First-principles data

## scheelite SrWO4
HSE06 results
theoretical band-gap energy: 6.1 eV